Calculated properties

Calculations on near-interfacial H_i defect in an a-Al2O3/a-InGa3Zn2O8 stack (0.6 Å from interface 1 in a-InGa3Zn2O8, bonded to 1 O for q = +1 and to 1 Zn for q = -1) with HISS (remark: one site in one model; one charge is only metastable; the glass itself may hold the carrier; the same calculation in HSE06 missed its lab check) yield an ε(+1/-1) − E_VBM, a-InGa3Zn2O8 of 4.19 eV.
Calculations on an O vacancy with added H and F near the interface of amorphous HfO2 on amorphous InGa3Zn2O8 (0.7 Å into the amorphous InGa3Zn2O8 from interface 1) with HSE (remark: one site in one model; a metastable level; the glass itself may hold the carrier; the passivant doesn't stay bonded at the defect; this method missed its lab check) yield an ε(+1/0) − E_VBM, a-InGa3Zn2O8 of 2.14 eV.